Computed values

compound & space group & method & shear modulus of elasticity [GPa] & tensile modulus [GPa] \\
\hline
CaVO2 & R-3m & r2SCAN & 97 & 241 \\
SnGe & F-43m & r2SCAN & 36 & 89 \\
Cs₄HfSe₄ & P4̄3n & r2SCAN+rVV10 & 5 & 14 \\
BaSiO3 & C2/c & r2SCAN & 34 & 87 \\
BeSiS₃ & P4̄2m & r2SCAN & 27 & 68 \\
HgTaO₃ & P4̄n2 & r2SCAN & 74 & 187 \\
PbZnF₆ & R3̄ & r2SCAN & 24 & 54 \\
BiSiBO5 & P31 & r2SCAN & 67 & 172 \\
Sr₂AgSc₂Ge₂VO₁₂ & Ibca & r2SCAN & 58 & 148 \\
MoRuGa₂Si₂ & F222 & r2SCAN & 113 & 284 \\
Mn₄B₆O₁₃ & I4̄3m & r2SCAN+U & 75 & 198 \\
ordered Na₀.₅Li₀.₅Te₃ & P3m1 & r2SCAN+rVV10 & 21 & 54 \\
strontium peroxide & P3₁21 & r2SCAN+rVV10 & 23 & 65 \\
Cs4VSe4 & I41/acd & r2SCAN & 8 & 22 \\
Sr₃Ca₃SnGeS₈ & R3m & r2SCAN+rVV10 & 29 & 73 \\
PtAg₂H₂ & Cmcm & r2SCAN+rVV10 & 16 & 45 \\